First-principles data

A sheet of ZrSSe (in the unit cell of SnSSe) was studied in DFT-LDA, where its calculated band gap equals 0.66 eV.

FePdAs2Se2 in P21 (+3% shear strain between [100] and [010]) was studied in DFT (PBEsol), where its energy relative to the unstrained cell equals 3.252 meV/atom and its shear stress equals 2.082 GPa.

WSiC2 in Pm, No. 6 (ε_[010] = +0.5%, uniaxial) was studied in DFT (PBE), where its lattice constant a equals 5.685 Å, its lattice constant b equals 3.162 Å, its lattice constant c equals 13.16 Å, its density equals 8.286 g/cm³, its mean distance to the nearest neighbour equals 1.917 Å and its shortest distance from Si to its first shell of neighbours equals 1.843 Å.

FeS in Pnma was studied in r2SCAN meta-GGA (remark: doubtful: it includes the strain energy of another functional's geometry), where its energy of formation equals -0.14 eV per atom. Experiment gives FeS (α, P-62c) a formation enthalpy of -100 kJ/mol (298 K).